Relaxed structures from a DFT study of the aqueous half-reaction [Ru(NH3)2(H2O)4]⁴⁺ + e⁻ ⇌ [Ru(NH3)2(H2O)4]³⁺

They can include metastable forms and fragments. Learned potentials proposed many of the starting structures.

A dissolved species (14 H, 2 N, 4 O and 1 Ru atoms, charge +4, triplet), relaxed in B3LYP-D4 in a continuum of water:
21
pbc="F F F"
Ru 0.09 0.035 0.033
N -1.127 0.318 -1.593
H -2.034 0.728 -1.327
H -1.306 -0.559 -2.1
H -0.669 0.97 -2.245
N -1.352 -1.227 0.768
H -2.255 -0.751 0.901
H -1.501 -2.04 0.155
H -1.048 -1.579 1.687
O 1.437 1.291 -0.801
O 1.214 -0.324 1.682
O -0.75 1.571 0.948
O 0.967 -1.49 -0.868
H -0.885 1.592 1.917
H 1.559 2.2 -0.462
H 1.291 -2.269 -0.373
H 2.012 -0.886 1.623
H -0.727 2.478 0.581
H 1.349 0.372 2.355
H 1.454 -1.389 -1.711
H 2.279 0.959 -1.17

A dissolved species (16 H, 2 N, 5 O and 1 Ru atoms, charge +4, singlet), relaxed in B3LYP-D4 in a continuum of water:
24
pbc="F F F"
Ru 0.083 -0.107 0.046
N 0.828 1.693 -0.739
H 0.396 1.971 -1.628
H 0.741 2.463 -0.064
H 1.826 1.54 -0.923
N -1.537 1.159 -0.347
H -2.374 0.715 0.049
H -1.455 2.089 0.083
H -1.691 1.266 -1.357
O -1.428 -1.245 -0.835
O 1.749 0.447 1.174
O 0.663 -1.927 0.758
O -0.725 0.14 1.949
O 1.09 -0.638 -1.71
H -1.096 -1.982 -1.385
H -2.045 -1.64 -0.186
H 2.593 0.091 0.827
H 1.679 0.142 2.1
H 0.635 -2.09 1.72
H 0.44 -2.751 0.285
H -1.587 -0.287 2.116
H -0.778 1.047 2.306
H 0.571 -0.539 -2.531
H 1.422 -1.557 -1.71

A dissolved species with 12 outer waters (38 H, 2 N, 16 O and 1 Ru atoms, charge +4, triplet), relaxed in B3LYP-D4 in a continuum of water:
57
pbc="F F F"
Ru -0.269 -0.366 -0.564
N -1.563 -0.26 -2.177
H -2.447 0.237 -1.961
H -1.818 -1.215 -2.478
H -1.108 0.217 -2.963
N -1.661 -1.609 0.322
H -2.337 -1.091 0.895
H -2.182 -2.137 -0.399
H -1.186 -2.314 0.914
O 1.065 0.851 -1.531
O 0.922 -0.583 1.006
O -1.146 1.197 0.246
O 0.603 -1.916 -1.461
H -2.09 1.104 0.625
H 1.431 1.681 -1.07
H 0.338 -2.897 -1.33
H 1.924 -0.731 0.851
H -0.633 1.995 0.668
H 0.792 0.028 1.839
H 1.557 -1.792 -1.744
H 1.846 0.358 -1.895
O -3.542 0.743 1.005
H -3.979 0.786 0.118
H -3.998 1.386 1.57
O 0.6 0.929 3.004
H 0.485 1.818 2.586
H 1.402 0.989 3.547
O 0.129 3.048 1.382
H 0.905 3.205 0.792
H -0.334 3.912 1.533
O -4.262 0.758 -1.609
H -4.554 1.603 -1.988
H -4.907 0.105 -1.925
O 2.171 2.881 -0.361
H 2.469 3.587 -0.955
H 2.977 2.545 0.108
O 3.454 -0.789 0.621
H 3.823 0.108 0.827
H 3.928 -1.422 1.182
O -0.175 -4.308 -1.046
H 0.404 -5.031 -1.335
H -0.199 -4.334 -0.057
O 2.959 -0.997 -2.026
H 3.399 -0.995 -1.142
H 3.621 -1.229 -2.694
O 4.256 1.777 1.015
H 4.274 2.065 1.942
H 5.143 1.977 0.672
O -0.312 -3.86 1.628
H 0.542 -3.691 2.056
H -0.786 -4.453 2.233
O -2.441 -3.047 -2.106
H -3.236 -3.548 -2.339
H -1.758 -3.71 -1.876
O -1.129 5.407 1.83
H -1.917 5.54 1.279
H -1.451 5.489 2.742
